{"compound": "wurtzite GaN", "space_group": "P6_3mc", "system": "Be atom occupying a Ga lattice site next to a Zn atom occupying a Ga lattice site, charge -1, spin 1/2, about C1 symmetry, nucleus: Zn with 4 N at 1.97 to 2.30 Å, part of the defect, 2.3 Å from the atom with the most spin", "method": "DD-PBE0 on HSE06 geometries", "remark": "the isotropic part lacks core polarization", "isotropic hyperfine coupling constant of ⁶⁷Zn [MHz]": -42.8, "axial hyperfine parameter b(⁶⁷Zn) (where A∥ = a + 2b) [MHz]": 6.89}